Compound	Space group	Functional	Remark	Result
trigonal C1 Te2 Ti2	P$\bar{3}$m1, #164	r2SCAN+rVV10	-	electrons per atom (filled shells, Ti 3d) 2.8; band centre from the Fermi level (filled shells, Ti 3d) -2.53 eV; electrons per atom (filled shells, C 2p) 3.4; band centre from the Fermi level (filled shells, C 2p) -3.35 eV; electrons per atom (filled shells, Te 5s) 1.9; band centre from the Fermi level (filled shells, Te 5s) -11.47 eV
YScAgZn	F-43m	r2SCAN	-	permittivity at 633 nm (ε1) -3.6; permittivity at 633 nm (ε2) 10
monoclinic Cl8 K1 Tl1 Zn2	C2/m, #12	r2SCAN+rVV10	-	mean electron effective mass 1.30 m_e
rhombohedral Ir7 La3 Zn2	R$\bar{3}$m, #166	r2SCAN	metallic, and in good metals electrons carry most of the heat	bulk over shear modulus 2.70; longitudinal sound speed 4.35 km/s; transverse sound speed 2.17 km/s; mean sound speed 2.43 km/s; Debye temperature 275 K; minimum lattice thermal conductivity 0.70 W/(m K)
monoclinic Ag2 Au8 Pd1	C2/m, #12	r2SCAN	-	shear modulus 27.5 GPa; Young's modulus 77.6 GPa; Poisson ratio 0.41; density 16.7 g/cm³; hydrostatic bulk modulus 147 GPa; universal anisotropy index 0.97
monoclinic Ca3 Co1 O6 Zn1	C2/c, #15	r2SCAN+U	-	mean Bader charge (Ca) 1.58 e; mean Bader charge (Zn) 1.28 e; mean Bader charge (Co) 1.61 e; mean Bader charge (O) -1.27 e
tetragonal Co2 Eu1 P2	I4/mmm, #139	r2SCAN	-	magnetisation 1.23 T; spin polarisation at Fermi level 37 %
trigonal Ni1 S4 Ta2	P$\bar{3}$m1, #164	HSE06	-	calculated band gap 0.00 eV